DFT results

- TiH(NH)F(a) → TiHF(a) + NH(a), TiN(100), N/Ti termination: optB88-vdW//rev-vdW-DF2 (remark: this method puts whole depositions too far uphill) reaction energy (each species adsorbed separately) 2.07 eV
- otherwise H-covered Si(001)-2×1, reaction Cl* + H* → HCl(g) (recombinative desorption) with one atom from each of two neighbouring top atoms that aren't dimerised (SiH-Cl and SiH-H), 2.36 nm² cell: HSE06-D3(BJ)//r²SCAN+rVV10 (remark: not checked against measurements) reaction energy (to the separated products) 0.93 eV, reaction energy (to the adsorbed products, before desorption) 0.77 eV, desorption energy of the gaseous product 0.16 eV
- amorphous hydrogenated silicon nitride (SiN:H) with 20 atomic percent hydrogen (simulation cell Si44N62H26), reaction Si-N + NH3 → Si-NH2 + H-N of one molecule with one Si-N bond, at one 1.79 Å bond picked for a low transition state and for a low product, with the attacked Si bonded to 1 H and 3 N, and the leaving N to 1 H and 2 Si at angles of 109° and 136° to the bond: r²SCAN on r²SCAN+rVV10 geometries (remark: the same calculation in r2SCAN+rVV10 missed its lab check on reaction energies; the glass is a bond-switching model; includes a lasting rearrangement of the glass) reaction energy (from the free gas and the empty glass, negative if favourable) -0.78 eV
- *BHOCH(CH2N(CH3)2)(CH3) → *dmap + *BH step on nickel (111), dmap: 1-dimethylamino-2-propoxide: optB88-vdW//rev-vdW-DF2 (remark: not checked against measurements) reaction energy (each species adsorbed separately) 0.55 eV
- amorphous SiO2 with 4.1 OH per nm², reaction [C2H2N3]* + Hf(NMe2)4 → NMe2* + [C2H2N3]Hf(NMe2)3 (Hf(NMe2)4 = tetrakis(dimethylamido)hafnium) at a full inhibitor layer of 1,2,4-triazole (bound by triazole + OH* → C2H2N3* + H2O; 3.4 per nm²), 1.45 nm² cell: HSE06-D3(BJ)//r²SCAN+rVV10 (remark: not checked against measurements; one patch of a glass that a learned potential made; the slab has a lower form) reaction energy (from the separated reactants to the adsorbed products) -1.78 eV, reaction energy (from the separated reactants to the separated products) -0.76 eV
- amorphous TiO2 with 4.1 OH per nm², reaction O-H* + MoCl5 → O-MoCl4* + HCl at a full inhibitor layer of 3-hexyne (bound by hexyne + H* → C6H11*; 2.7 per nm²), less one molecule per cell,, 1.46 nm² cell: rev-vdW-DF2//r²SCAN+rVV10 (remark: not checked against measurements; one patch of a glass that a learned potential made) reaction energy (from the separated reactants to the adsorbed products) -0.61 eV
- reaction Rh(cod)* + O* → Rh(cyclo[CH2CH2CHCHCH2CHCHCH])* + OH* on Rh(211), cod: 1,5-cyclooctadiene: r²SCAN+rVV10//rev-vdW-DF2 (remark: this method puts whole depositions too far uphill; the slab's lower magnetic state isn't used) reaction energy (each species adsorbed separately) -0.46 eV
- reaction MoN* → Mo* + N* on Mo/N-terminated β-Mo2N(001): rev-vdW-DF2 (remark: this method puts whole depositions too far uphill) reaction energy (each species adsorbed separately) 0.24 eV
- a-HfO2 with an OH site density of 6.7 sites/nm², reaction MoO2Cl2 → MoO2Cl* + Cl* at a full inhibitor layer of acetylacetone (enol) (bound by Hacac + OH* → C5H7O2* + H2O; 3.3 per nm²), 1.19 nm² surface unit cell: rev-vdW-DF2//r²SCAN+rVV10 (remark: not checked against measurements; a surface atom is drawn up, over an unknown barrier; one patch of a glass that a learned potential made) reaction energy (from the separated reactants to the adsorbed products) -0.12 eV
- *CH3C(C)C(C)CH + *O → *CH2C(C)C(C)CH + *OH on Ru(10-11): optB88-vdW//rev-vdW-DF2 (remark: not checked against measurements) reaction energy (each species adsorbed separately) 0.40 eV
- N2H4* → NH2NH* + H* on Mo(111): r²SCAN+rVV10//rev-vdW-DF2 (remark: not checked against measurements) reaction energy (each species adsorbed separately) -1.28 eV
- H2O* + Cl* → HCl* + OH* step on the (100) surface of CoSi with mixed Co/Si termination: r²SCAN+rVV10//rev-vdW-DF2 (remark: not checked against measurements; the energy of spin polarization is rev-vdW-DF2's; the slab's lower magnetic state isn't used) reaction energy (each species adsorbed separately) 0.57 eV
- bare amorphous Al2O3, reaction MoOCl4 → MoOCl3* + Cl*, 1.11 nm² cell: r²SCAN+rVV10 (remark: not checked against measurements; one patch of a glass that a learned potential made) reaction energy (from the separated reactants to the adsorbed products, with the surface annealed) -3.06 eV
- the reaction TiCl4* + AlCl3* → AlCl4* + TiCl3* on Al-terminated γ-TiAl(110): r²SCAN+rVV10//rev-vdW-DF2 (remark: this method puts whole depositions too far uphill; the energy of spin polarization is rev-vdW-DF2's; the slab's lower magnetic state isn't used) reaction energy (each species adsorbed separately) 0.81 eV
- the reaction SiBr2I* → SiBrI* + Br* on Si-terminated Mo3Si(110): r²SCAN+rVV10//rev-vdW-DF2 (remark: not checked against measurements) reaction energy (each species adsorbed separately) 0.05 eV
- bare tungsten(110), reaction HfCp(NMe2)3 → C11H22HfN3* + H* (by C-H scission; HfCp(NMe2)3 = (cyclopentadienyl)tris(dimethylamido)hafnium) at a full inhibitor layer of methanethiol (bound by MeSH → CH3S* + ½ H2; 8.1 per nm²), less one molecule per cell,, 1.48 nm² surface unit cell: r²SCAN+rVV10 (remark: not checked against measurements; a product has no bond to the surface, and might desorb; the reference layer relaxed to a lower form) reaction energy (from the separated reactants to the adsorbed products) 0.47 eV
- H-covered GaN(000-1), reaction H* + H* → H2(g) (recombinative desorption) at two neighbouring top atoms (N-H and N-H), H on three top atoms in four, 1.05 nm² cell: r²SCAN+rVV10 (remark: not checked against measurements) reaction energy (to the separated products) 4.79 eV
- elementary step SiI2OCH3* + * → SiIOCH3* + I* on TaSi2(10-12) with Si termination: RPBE//rev-vdW-DF2 (remark: not checked against measurements; a pose with a barely broken bond is lower; the surface itself rearranges) reaction energy (each species adsorbed separately) -0.08 eV
- PO_ads → O_ads + P_ads on NiSi2(111), Si-terminated: rev-vdW-DF2 (remark: not checked against measurements) reaction energy (each species adsorbed separately) 0.17 eV
- hydroxylated monoclinic ZrO2 (-111) surface with a bridging OH density of 4.5 nm⁻², reaction OH* + aniline → NHPh* + H2O, 1.33 nm² surface unit cell: rev-vdW-DF2//r²SCAN+rVV10 (remark: not checked against measurements) reaction energy (from the separated reactants to the adsorbed products) -0.99 eV, reaction energy (from the separated reactants to the separated products) 0.13 eV, desorption energy of the gaseous product 1.11 eV
- pristine bixbyite Y2O3(111) surface, ligand transfer O* + SOCl2 → O-SOCl* + Cl*, which hands Cl to a top Y atom (originally bonded to 5 O), surface unit cell of 1.94 nm²: HSE06-D3(BJ)//r²SCAN+rVV10 (remark: not checked against measurements; the ligand ends on another atom) reaction energy (from the separated reactants to the product, at the best site found) -4.28 eV
- the reaction Al(CH3)3Cl* + RhCl2* → Al(CH3)2Cl* + Rh(CH3)Cl2* on Al/Rh-terminated RhAl(110): RPBE//rev-vdW-DF2 (remark: this method puts whole depositions too far uphill; a pose with a barely broken bond is lower) reaction energy (each species adsorbed separately) -0.58 eV
- the reaction IrF3* → IrF2* + F* on Al/Ir-terminated IrAl(110): RPBE//rev-vdW-DF2 (remark: this method puts whole depositions too far uphill) reaction energy (each species adsorbed separately) -0.04 eV
- reaction CHNH2* → NH2* + CH* on Mo/Si-terminated tetragonal MoSi2(110): r²SCAN+rVV10//rev-vdW-DF2 (remark: not checked against measurements) reaction energy (each species adsorbed separately) -1.60 eV